Simulation summary

compound, space group, case, theory, result, experiment
defect stannite HgIn₂Te₄, -, geometry: r2SCAN-rVV10, G0W0@r²SCAN, theoretical minimum direct band gap 1.38 eV, "band gap = 0.9 eV (defect stannite, single crystal, 300 K, direct, E perpendicular to c, electroreflectance)"
Au, Fm-3m, -, B3LYP, a-axis lattice constant 4.228 Å, "a = 4.079 Å (fcc, 298 K, X-ray diffraction)"